OFR2 predicts that AsS2 [P2_1, No. 4] (remark: doubtful: it includes the strain energy of another functional's geometry) has a ΔEf of -0.14 eV atom⁻¹.
r2SCAN gives La5Pt2 [C2/c, No. 15] a density of states N(E) averaged over approximately EF ± 0.4 eV of 1.111 states/eV per atom.